Simulation summary

Calculations on hexagonal ordered V2In0.5Ga0.5C (No. 187) with r²SCAN yield a formation energy of -0.54 eV per atom.

Calculations on rhombohedral Ga4AlN2As3 (No. 160) with HSE yield a formation energy of -0.20 eV per atom.

With DFT-LDA, we obtain for orthorhombic ScNiC2 (scandium nickel carbide) (No. 38) a formation energy of -0.40 eV per atom.

Calculations on cubic K2SF6 (No. 225) with PET-MAD-S 1.6 (machine-learned potential) yield a formation energy of -2.27 eV per atom.

With HSE, we obtain for Mg3BeAs2O (P4/mmm) a formation energy of -0.79 eV per atom.

Calculations on orthorhombic ordered LaTa0.5Nb1.5Ir2 (No. 21) with MACE-MPA-0 (machine-learned potential) yield a formation energy of -0.58 eV per atom.

Calculations on monoclinic NbZn intermetallic (No. 11) with PET-MAD-S 1.6 (machine-learned potential) yield a formation energy of -0.10 eV per atom.

Calculations on monoclinic ordered Ga0.75Al0.25Sb0.5As0.5 (No. 6) with r²SCAN yield a formation energy of -0.34 eV per atom.